DFT results

compound; space group; functional; remark; E_form [eV atom⁻¹]
ClH₄IO₂V; No. 8; AM05; not the ground state; -1.0
N₃Sc₂Y; No. 129; DFT (LDA); doubtful: it includes the strain energy of another functional's geometry; -2.4
Bi₃KMg₄; No. 166; DFT (r2SCAN); -; -0.4
LuO₃Y; No. 161; WC; doubtful: it includes the strain energy of another functional's geometry; -3.7
GaAl3P2Sb2; Cm; SevenNet-l3i5+D3(BJ) (machine-learned potential); -; -0.3
AsPSnZn; No. 24; GAM; -; -0.1
As₂Ba₆Pt; No. 12; DFT (r2SCAN); doubtful: it includes the strain energy of another functional's geometry; -0.9
iridium(IV) fluoride; No. 43; DFT (PBEsol); -; -1.4